DFT results

Task: estimate the HSE06 result for cubic BiIrSe (P2_13).
Answer: calculated band gap 1.20 eV

Task: estimate the G0W0 with spin-orbit coupling result for rhombohedral Ba2O6SrTe (R-3).
Answer: calculated band gap 6.05 eV

Q: What does r2SCAN+rVV10 give for the (010) facet of orthorhombic Dy3Sb2Te (Immm)?
A: The γ_surf is 0.73 J/m^2.

Q: What does the study of a defect (r2SCAN, against HSE06's band edges) give for interstitial Li in Zr3N4 (Pnma)?
A: The defect formation energy at mid-gap under the most favorable growth conditions is 1.31 eV and the midgap interstitial formation energy E_form relative to the elemental phase is -0.29 eV.

Task: estimate the r2SCAN+U result for orthorhombic CaCu7F32Sr8 (Immm).
Answer: bulk modulus K 71 GPa

Task: estimate the r2SCAN result for the (011) facet of orthorhombic Hf3HgN (Cmcm).
Answer: γ_surf 1.89 J/m^2

Q: What does r2SCAN give for the (30-31) surface of YNi4In6 (P-6m2) (no spin)?
A: The γ_surf is 1.03 J/m^2.

Q: What does r2SCAN give for monoclinic Cs2Mo3O10 (C2/c)?
A: The G is 8 GPa and the elastic modulus is 22 GPa.

Q: What does r2SCAN give for cubic Ba4NaO12Sb3 (Im-3m)?
A: The formation energy per atom is -2.37 eV/atom.

Task: estimate the r2SCAN result for a neutral terbium monovacancy in orthorhombic Ga4Pt4Tb3 (Immm) (Tb-rich chemical potentials).
Answer: E_f 3.29 eV

Q: What does r2SCAN give for the (110) facet of triclinic Ga15IrO32Sn8 (P1) (remark: may be polar)?
A: The γ_surf is 0.91 J/m^2.

Q: What does HSE06 with spin-orbit coupling give for tetragonal CdP2Si (I-42d)?
A: The offset of the lowest direct bandgap above the fundamental bandgap (HSE06 hybrid functional with spin–orbit interaction) is 0.00 eV and the decrease in the HSE06 bandgap on including SOC is 0.00 eV.